compound  space group  method  result
Bi2PbS4  P-6, #174  r²SCAN+rVV10  formation energy from the elements -0.50 eV/atom
Al2FeIr2Ta  P-3m1, #164  r2SCAN  volume per atom 14.1 Å³/atom